DFT results

InGaZnO4 quenched into the amorphous state at 270 K ps⁻¹, O atom (bonded to 1 Ga and 3 Zn; 2.96 Å from the defect) at interstitial H (charge -1; as H on metal; nearest metals Zn at 1.6 Å, Ga at 2.4 Å, Ga at 2.6 Å, Zn at 3.3 Å and Zn at 3.4 Å); HSE06 on r²SCAN geometries (remark: such values missed their lab check; a learned potential made the glass; usually not the lowest form at this charge; includes a lasting rearrangement of the glass); quadrupole coupling C_Q of ¹⁷O -2.81 MHz
amorphous indium gallium zinc oxide with an atomic ratio of In:Ga:Zn = 3:1:1, O atom (bonded to 1 Ga and 2 Zn; 2.68 Å from the defect) at an O vacancy (charge +2; the missing O was bonded to 1 In and 3 Zn; nearest metals Zn at 2.2 Å, Zn at 2.6 Å, In at 2.7 Å, Zn at 2.7 Å and Zn at 3.3 Å); HSE06 on r²SCAN geometries (remark: such values missed their lab check; a learned potential made the glass); quadrupole coupling C_Q of ¹⁷O -4.21 MHz
amorphous In-Zn mixed oxide with a molar In-to-Zn ratio of 2:1, O atom (bonded to 3 In and 1 Zn; 3.56 Å from the defect) at interstitial H (charge -1; as a hydroxyl; nearest metals In at 2.6 Å, Zn at 2.7 Å, In at 2.7 Å, In at 2.7 Å and Zn at 2.8 Å); HSE06 on r²SCAN geometries (remark: such values missed their lab check; a learned potential made the glass; it may ionize in a larger cell; metals trap two of the electrons, and in HSE06 such forms are almost never as stable as charge +1); quadrupole coupling C_Q of ¹⁷O -1.81 MHz
amorphous In-Ga oxide (In:Ga = 1:1), O atom (bonded to 1 In and 2 Ga; 3.35 Å from the defect) at an O vacancy holding two H (charge +2; as one H on metal and a hydroxyl; the missing O was bonded to 2 In and 1 Ga; nearest metals Ga at 1.9 Å, In at 2.3 Å, In at 2.3 Å, Ga at 3.6 Å and In at 3.7 Å); HSE06 on r²SCAN geometries (remark: such values missed their lab check; a learned potential made the glass); quadrupole coupling C_Q of ¹⁷O 4.76 MHz
amorphous In-Ga-Zn oxide (In:Ga:Zn = 2:1:2), O atom (bonded to 2 In, 1 Ga and 1 Zn at 1.86 to 2.35 Å), defect-free, quenched sample 4; r²SCAN with semicore states (remark: such values missed their lab check; a learned potential made the glass); quadrupole coupling C_Q of ¹⁷O -1.74 MHz
amorphous indium gallium zinc oxide with an atomic ratio of In:Ga:Zn = 3:1:2, O atom (neighbours Zn at 1.88 Å (which has 4 O), Zn at 2.14 Å (4 O), In at 2.16 Å (6 O), In at 2.23 Å (5 O); 2.4 Å from the defect) at interstitial H (charge -1; as H on metal; nearest metals Zn at 1.8 Å, In at 1.9 Å, In at 2.8 Å, Zn at 3.1 Å and Ga at 3.3 Å); LAK on r²SCAN geometries (remark: such values missed their lab check; a learned potential made the glass; usually not the lowest form at this charge); quadrupole coupling C_Q of ¹⁷O 2.39 MHz; field-gradient asymmetry η 0.46
amorphous indium gallium zinc oxide with an atomic ratio of In:Ga:Zn = 10:1:1, O atom (bonded to 1 In and 2 Ga at 1.82 to 2.20 Å), defect-free, melt-quenched sample 1; LAK on r²SCAN geometries (remark: such values missed their lab check; a learned potential made the glass); quadrupole coupling C_Q of ¹⁷O 4.39 MHz
amorphous In-Zn oxide (In:Zn = 5:1), O atom (bonded to 2 In and 2 Zn; 4.00 Å from the defect) at an O vacancy (charge +2; the missing O was bonded to 4 In and 1 Zn; nearest metals Zn at 2.2 Å, In at 2.5 Å, In at 2.6 Å, In at 2.7 Å and In at 2.8 Å); r2SCAN meta-GGA (remark: such values missed their lab check; a learned potential made the glass; the sign means little, as η is near 1); quadrupole coupling C_Q of ¹⁷O 2.04 MHz; field-gradient asymmetry η 0.92
amorphous indium gallium zinc oxide with an atomic ratio of In:Ga:Zn = 5:1:6, O atom (bonded to 1 Ga and 3 Zn; 3.35 Å from the defect) at an O vacancy holding one H (charge -1; as H on metal; the missing O was bonded to 2 In and 2 Zn; nearest metals Zn at 2.0 Å, Zn at 2.1 Å, In at 2.1 Å, In at 2.3 Å and In at 3.7 Å); LAK on r²SCAN geometries (remark: such values missed their lab check; a learned potential made the glass; metals trap two of the electrons, and in HSE06 such forms are almost never as stable as charge +1; includes a lasting rearrangement of the glass); quadrupole coupling C_Q of ¹⁷O -2.20 MHz
amorphous indium gallium zinc oxide with an atomic ratio of In:Ga:Zn = 2:2:1, O atom (bonded to 2 In and 2 Zn; 2.95 Å from the defect) at interstitial H (charge +1; as a hydroxyl; nearest metals Zn at 2.5 Å, Zn at 2.6 Å, Ga at 2.7 Å, In at 2.7 Å and In at 2.9 Å); LAK on r²SCAN geometries (remark: such values missed their lab check; a learned potential made the glass); quadrupole coupling C_Q of ¹⁷O -2.86 MHz
amorphous indium gallium zinc oxide with an atomic ratio of In:Ga:Zn = 1:3:6, O atom (bonded to 1 In and 2 Ga; 3.02 Å from the defect) at an O vacancy (charge 0; the missing O was bonded to 1 Ga and 2 Zn; nearest metals Zn at 1.6 Å, Ga at 1.6 Å, Zn at 2.2 Å, Zn at 2.6 Å and Ga at 3.3 Å); LAK on r²SCAN geometries (remark: such values missed their lab check; a learned potential made the glass); quadrupole coupling C_Q of ¹⁷O 4.40 MHz
amorphous In2O3, O atom (bonded to 4 In; 2.71 Å from the defect) at an O vacancy holding one H (charge +1; as H on metal; the missing O was bonded to 4 In; nearest metals In at 2.0 Å, In at 2.1 Å, In at 2.4 Å, In at 2.4 Å and In at 3.7 Å); HSE06 on r²SCAN geometries (remark: such values missed their lab check; a learned potential made the glass); quadrupole coupling C_Q of ¹⁷O 2.21 MHz
amorphous In-Ga mixed oxide with a molar In-to-Ga ratio of 2:1, O atom (bonded to 2 In and 2 Ga; 3.61 Å from the defect) at interstitial H (charge -1; as a hydroxyl; nearest metals Ga at 2.3 Å, In at 2.6 Å, Ga at 2.7 Å, In at 3.0 Å and Ga at 3.5 Å); r2SCAN meta-GGA (remark: such values missed their lab check; a learned potential made the glass; it may ionize in a larger cell; metals trap two of the electrons, and in HSE06 such forms are almost never as stable as charge +1; includes a lasting rearrangement of the glass); quadrupole coupling C_Q of ¹⁷O -3.68 MHz; field-gradient asymmetry η 0.13
amorphous indium gallium zinc oxide with an atomic ratio of In:Ga:Zn = 1:1:2, O atom (bonded to 1 In and 3 Zn; 3.40 Å from the defect) at interstitial H (charge -1; as a hydroxyl; nearest metals Zn at 2.4 Å, Zn at 2.5 Å, In at 2.7 Å, Zn at 2.8 Å and Zn at 3.3 Å); r2SCAN meta-GGA (remark: such values missed their lab check; a learned potential made the glass; metals trap two of the electrons, and in HSE06 such forms are almost never as stable as charge +1; includes a lasting rearrangement of the glass; the sign means little, as η is near 1); quadrupole coupling C_Q of ¹⁷O 1.90 MHz; field-gradient asymmetry η 0.90
amorphous Ga-Zn mixed oxide with a molar Ga-to-Zn ratio of 2:1, O atom (bonded to 1 Ga and 3 Zn; 3.85 Å from the defect) at interstitial H (charge -1; as a hydroxyl; nearest metals Zn at 2.6 Å, Zn at 2.6 Å, Zn at 2.6 Å, Zn at 2.7 Å and Zn at 2.7 Å); HSE06 on r²SCAN geometries (remark: such values missed their lab check; a learned potential made the glass; metals trap two of the electrons, and in HSE06 such forms are almost never as stable as charge +1; includes a lasting rearrangement of the glass); quadrupole coupling C_Q of ¹⁷O 3.98 MHz
amorphous indium gallium zinc oxide with an atomic ratio of In:Ga:Zn = 1:1:4, O atom (of a hydroxyl; neighbours Zn at 2.01 Å (which has 4 O), Zn at 2.09 Å (5 O), In at 2.21 Å (6 O); H at 0.974 Å; 0.97 Å from the defect) at interstitial H (charge +1; as a hydroxyl; nearest metals Zn at 2.3 Å, Zn at 2.5 Å, Zn at 2.5 Å, In at 2.6 Å and Ga at 2.7 Å); r2SCAN meta-GGA (remark: such values missed their lab check; a learned potential made the glass); quadrupole coupling C_Q of ¹⁷O -4.72 MHz; field-gradient asymmetry η 0.43
amorphous Ga-Zn mixed oxide with a molar Ga-to-Zn ratio of 1:2, O atom (bonded to 1 Ga and 2 Zn; 3.21 Å from the defect) at an O vacancy (charge +2; the missing O was bonded to 1 Ga and 2 Zn; nearest metals Zn at 2.5 Å, Zn at 2.5 Å, Ga at 2.9 Å, Ga at 3.1 Å and Ga at 3.4 Å); LAK on r²SCAN geometries (remark: such values missed their lab check; a learned potential made the glass; includes a lasting rearrangement of the glass); quadrupole coupling C_Q of ¹⁷O -4.54 MHz
amorphous In-Ga mixed oxide with a molar In-to-Ga ratio of 3:1, O atom (bonded to 3 In and 1 Ga at 2.01 to 2.28 Å), defect-free, melt-quenched sample 4; LAK on r²SCAN geometries (remark: such values missed their lab check; a learned potential made the glass); quadrupole coupling C_Q of ¹⁷O 3.15 MHz
amorphous indium gallium zinc oxide with an atomic ratio of In:Ga:Zn = 1:2:1, O atom (bonded to 4 In; 3.60 Å from the defect) at interstitial H (charge +1; as a hydroxyl; nearest metals Ga at 2.4 Å, Zn at 2.7 Å, In at 2.7 Å, Ga at 2.8 Å and In at 3.0 Å); LAK on r²SCAN geometries (remark: such values missed their lab check; a learned potential made the glass); quadrupole coupling C_Q of ¹⁷O 1.97 MHz
amorphous In-Zn mixed oxide with a molar In-to-Zn ratio of 1:1, O atom (bonded to 2 In and 2 Zn at 2.01 to 2.19 Å), defect-free, melt-quenched sample 1; r²SCAN with semicore states (remark: such values missed their lab check; a learned potential made the glass); quadrupole coupling C_Q of ¹⁷O 2.57 MHz
amorphous In-Ga mixed oxide with a molar In-to-Ga ratio of 1:5, O atom (bonded to 3 Ga at 1.84 to 2.24 Å), defect-free, melt-quenched sample 2; r²SCAN with semicore states (remark: such values missed their lab check; a learned potential made the glass); quadrupole coupling C_Q of ¹⁷O 4.98 MHz
amorphous indium gallium zinc oxide with an atomic ratio of In:Ga:Zn = 4:1:1, O atom (bonded to 1 In and 3 Zn; 2.74 Å from the defect) at an O vacancy (charge +2; the missing O was bonded to 1 In, 1 Ga and 2 Zn; nearest metals In at 2.3 Å, Zn at 2.4 Å, Zn at 2.5 Å, Ga at 3.1 Å and Zn at 3.2 Å); r2SCAN meta-GGA (remark: such values missed their lab check; a learned potential made the glass; includes a lasting rearrangement of the glass); quadrupole coupling C_Q of ¹⁷O 2.31 MHz; field-gradient asymmetry η 0.76
amorphous indium gallium zinc oxide with an atomic ratio of In:Ga:Zn = 4:2:3, O atom (bonded to 2 In, 1 Ga and 1 Zn at 1.86 to 2.41 Å), defect-free, melt-quenched sample 6; LAK on r²SCAN geometries (remark: such values missed their lab check; a learned potential made the glass); quadrupole coupling C_Q of ¹⁷O 1.54 MHz
amorphous In-Ga-Zn oxide (In:Ga:Zn = 1:4:1), O atom (bonded to 2 Ga and 1 Zn; 3.84 Å from the defect) at interstitial H (charge -1; as H on metal; nearest metals Zn at 1.6 Å, Ga at 1.8 Å, Ga at 2.7 Å, Ga at 3.4 Å and Ga at 3.4 Å); HSE06 on r²SCAN geometries (remark: such values missed their lab check; a learned potential made the glass; usually not the lowest form at this charge); quadrupole coupling C_Q of ¹⁷O 5.39 MHz
amorphous indium gallium zinc oxide with an atomic ratio of In:Ga:Zn = 2:3:1, O atom (bonded to 2 Ga and 1 Zn at 1.83 to 2.00 Å), defect-free, melt-quenched sample 1; r2SCAN meta-GGA (remark: such values missed their lab check; a learned potential made the glass); quadrupole coupling C_Q of ¹⁷O 4.23 MHz; field-gradient asymmetry η 0.89
Ga2O3 in the amorphous phase, O atom (bonded to 3 Ga at 1.85 to 1.96 Å) (the higher in coupling of 2 such), defect-free, melt-quenched sample 2; LAK on r²SCAN geometries (remark: such values missed their lab check; a learned potential made the glass); quadrupole coupling C_Q of ¹⁷O 4.82 MHz
amorphous Ga-Zn mixed oxide with a molar Ga-to-Zn ratio of 5:1, O atom (bonded to 3 Ga; 3.26 Å from the defect) at an O vacancy holding one H (charge -1; as H on metal; the missing O was bonded to 3 Ga; nearest metals Ga at 1.6 Å, Ga at 1.8 Å, Ga at 2.1 Å, Ga at 3.4 Å and Ga at 3.4 Å); HSE06 on r²SCAN geometries (remark: such values missed their lab check; a learned potential made the glass; metals trap two of the electrons, and in HSE06 such forms are almost never as stable as charge +1); quadrupole coupling C_Q of ¹⁷O 5.99 MHz